First-principles data

r2SCAN meta-GGA gives Au-197 Mossbauer data on Au2 Ba8 Cu1 Rh1 (space group #10) a quadrupole splitting ΔEQ of Au of 0.74 mm/s, a principal EFG component Vzz at the Au site of 6.78 ×10²¹ V/m² and a quadrupole asymmetry parameter for gold of 0.40. r2SCAN meta-GGA predicts that Ge1 Li2 S4 Zn1 (space group #7) has a Li RMS displacement per axis at 0 K of 0.092 angstrom, a Zn RMS displacement per axis at 0 K of 0.049 angstrom, a Ge RMS displacement per axis at 0 K of 0.042 angstrom and a S RMS displacement per axis at 0 K of 0.054 angstrom. r2SCAN + spin-orbit coupling predicts that Mn2 Ni1 Te6 (space group #162) has a μ_orb of Ni (spins ∥ c) of 0.003 Bohr magnetons, a μ_orb of Te (spins ∥ c) of 0.028 Bohr magnetons, a μ_orb of Ni (spins ∥ [1 −1 0]) of 0.003 Bohr magnetons, a μ_orb of Mn (spins ∥ [1 −1 0]) of 0.050 Bohr magnetons and a μ_orb of Te (spins ∥ [1 −1 0]) of 0.021 Bohr magnetons. r2SCAN+rVV10 shifted to the HSE06 gap gives RbTlRuBr6 (space group P312) an index of refraction n for 589 nm light of 0.86. r2SCAN + spin-orbit coupling predicts that Al2 S4 V1 (space group #12) has a V orbital moment for magnetization along [−0.19 0.09 1] of -0.022 Bohr magnetons and a V orbital moment for magnetization along [0.66 −0.17 1] of -0.024 Bohr magnetons. r2SCAN + spin-orbit coupling gives p-type conduction in Bi2 Ge2 Te5 (space group #160) (remark: The undoped crystal's own electrons and holes change the coefficient by 10 μV/K or more up to 10¹⁹ per cm³ at 300 K, up to 10²⁰ at 600 K and up to 10²⁰ at 900 K, and the second set's often at heavier doping and lower temperature too. Those values, of which some even have their sign reversed, hang on the overlap, and on giving electrons and holes the same relaxation time. r2SCAN can close a real gap. HSE06 gives these bands no gap) a Seebeck coefficient at 600 K and a carrier concentration of 1e+18 cm⁻³ of -4 μV K⁻¹. r2SCAN with HSE06 band edges gives a Cl_O center in O9 S2 Tl1 V1 (space group #19) (site 4a at 0.21 0.23 0.62, in the growth that favours it most) (remark: further charges may be stable) a defect formation energy of the +1 charge state for EF at the valence band edge of -0.21 eV. r2SCAN + spin-orbit coupling predicts that holes in TiMo2Se4S2 (space group P3m1) (remark: The undoped crystal's own electrons and holes change the coefficient by 10 μV/K or more up to 10²⁰ per cm³ at 300 K, up to 10²⁰ at 600 K and up to 10²¹ at 900 K, and the second set's often at heavier doping and lower temperature too. Those values, of which some even have their sign reversed, hang on the overlap, and on giving electrons and holes the same relaxation time. r2SCAN can close a real gap. HSE06 gives these bands a gap of 0.05 eV) has a (PF/τ)_max (300 K) of 6.1 ×10¹⁰ W/(m K² s), a (PF/τ)_max (600 K) of 16 ×10¹⁰ W/(m K² s) and a (PF/τ)_max (900 K) of 22 ×10¹⁰ W/(m K² s). r2SCAN meta-GGA predicts that MgRh2RuO6 (space group R3) has a Mg RMS displacement per axis at 298 K of 0.070 angstrom, a Rh RMS displacement per axis at 298 K of 0.052 angstrom, a Ru RMS displacement per axis at 298 K of 0.053 angstrom and an O RMS displacement per axis at 298 K of 0.069 angstrom. r2SCAN meta-GGA predicts that Si on As's site next to Zn on Ga's site in zinc-blende GaAs (space group F-43m) has a lowest energy found relative to the nearest-neighbour configuration for defects 4.7 Å apart in charge state -2 of -0.34 eV. r2SCAN meta-GGA predicts that Ni6 Pt1 Rh1 (space group #123) has a principal EFG component Vzz at the Pt site of 0.60 ×10²¹ V/m² and a quadrupole asymmetry parameter for platinum of 0.00. r2SCAN with HSE06 band edges gives a Ni_Nb center in Nb2 O14 S3 (space group #33) (site 4a at 0.12 0.62 0.05, in the growth that favours it most) a defect formation energy of the +1 charge state for EF at the valence band edge of 2.75 eV, a defect formation energy of the 0 charge state for EF at the valence band edge of 3.75 eV, a defect formation energy of the -1 charge state for EF at the valence band edge of 5.96 eV and a defect formation energy of the -2 charge state for EF at the valence band edge of 9.55 eV. r2SCAN+rVV10 gives Au-197 Mossbauer data on Ag1 Au1 Se2 Te2 (space group #13) a quadrupole splitting ΔEQ of Au of 2.43 mm/s, a principal EFG component Vzz at the Au site of 22.9 ×10²¹ V/m² and a quadrupole asymmetry parameter for gold of 0.10. r2SCAN+D3 gives amorphous Sb16Se70.6Te13.4 (remark: a learned potential made the glass; the network and its density may be an artifact of the potential) a form. energy of -0.014 eV per atom. r2SCAN+rVV10 with HSE06 band edges predicts that Bi2O2Te(112) (I4/mmm) deposited on BaSiO3(001) (P212121) has a conduction-band edge of Bi2O2Te above that of BaSiO3 of -3.10 eV. r2SCAN meta-GGA predicts that Yb3Ge5 in contact with AlGaSb2(001) has an interfacial energy per unit area (γ_int) of 0.17 J m-2. r2SCAN with HSE06 band edges gives a Ba_i center in As2 Ba1 O6 (space group #15) (in the growth that favours it most) (remark: further charges may be stable) a defect formation energy of the +2 charge state for EF at the valence band edge of -0.91 eV, a defect formation energy of the +1 charge state for EF at the valence band edge of 2.49 eV and a defect formation energy of the 0 charge state for EF at the valence band edge of 4.98 eV. r2SCAN+rVV10 gives As1 Ga1 Ge1 S1 (space group #156) an rms vibrational amplitude of sulfur in the c direction at 298 K of 0.129 angstrom and an rms vibrational amplitude of sulfur in a direction perpendicular to c at 298 K of 0.094 angstrom. r2SCAN meta-GGA gives B2 Ca1 S4 (space group #60) (at 300 K) a median τ of heat-carrying phonons along the direction of lowest κ of 3.4 ps. r2SCAN+U+rVV10 gives Au1 F6 Ti1 (space group #2) a principal EFG component Vzz at the Au site of -26.7 ×10²¹ V/m², a quadrupole asymmetry parameter for gold of 0.10, an absolute value of eQV_zz/h at the gold nucleus of 353 MHz and a highest pure quadrupole resonance frequency of gold of 177 MHz. r2SCAN shifted to the HSE06 gap predicts that Ba1 O6 Po1 Ru1 (space group #149) has an index of refraction n for 589 nm light of 1.88. r2SCAN meta-GGA predicts that Ag2 Ir1 La4 (space group #12) has an atomic volume of 31.2 A^3/atom. r2SCAN meta-GGA gives Ir-193 Mossbauer data on Ga4 Ir1 Ru2 Sr1 (space group #166) a quadrupole splitting ΔEQ of Ir of -0.77 mm/s, a principal EFG component Vzz at the Ir site of -5.01 ×10²¹ V/m² and a quadrupole asymmetry parameter for iridium of 0.00. r2SCAN meta-GGA predicts that Ir-193 Mossbauer data on Ca1 Ir1 Rh1 (space group #74) has a quadrupole splitting ΔEQ of Ir of -1.69 mm/s, a principal EFG component Vzz at the Ir site of -10.8 ×10²¹ V/m² and a quadrupole asymmetry parameter for iridium of 0.29. r2SCAN+rVV10 gives Bi2 F12 Hg1 (space group #2) an absolute value of eQV_zz/h at the mercury nucleus of 92.3 MHz and a highest pure quadrupole resonance frequency of mercury of 46.4 MHz. r2SCAN + spin-orbit coupling predicts that Cu4 In2 Mn1 Sc1 (space group #123) has a μ_orb of Sc (spins ∥ c) of -0.001 Bohr magnetons, a μ_orb of Mn (spins ∥ c) of 0.010 Bohr magnetons, a m_orb(Sc) for M ∥ a of -0.002 Bohr magnetons and a m_orb(Mn) for M ∥ a of 0.010 Bohr magnetons. r2SCAN meta-GGA gives Au2 In1 La1 (space group #194) an absolute value of eQV_zz/h at the gold nucleus of 13.9 MHz and a highest pure quadrupole resonance frequency of gold of 6.95 MHz. r2SCAN meta-GGA predicts that K2 Np2 O7 Tl1 (space group #9) has a calculated minimum vertical gap between the valence and conduction bands of 1.18 eV. HSE06 + spin-orbit coupling gives GaAs/AlAs0.8125Sb0.1875 on AlP0.5625Sb0.4375(001) a conduction-band edge of AlAs0.8125Sb0.1875 above that of GaAs of 0.319 eV. r2SCAN meta-GGA gives RbLiBiF6 (space group P-31c) a Li–F nearest-neighbor distance of 2.05 angstrom, a Bi–F nearest-neighbor distance of 2.14 angstrom and a Rb–F nearest-neighbor distance of 2.83 angstrom. r2SCAN meta-GGA gives the 197Au Mössbauer spectrum of La2RuAuIn (space group P21/m) a quadrupole splitting ΔEQ of Au of 2.50 mm/s, a principal EFG component Vzz at the Au site of 20.7 ×10²¹ V/m² and a quadrupole asymmetry parameter for gold of 0.96. DD-RSH-CAM predicts that a Te_Sb center in alpha-NaSbS2 has an E(+1/-1) - E_VBM of 0.76 eV and an E_CBM - E(+1/-1) of 1.06 eV.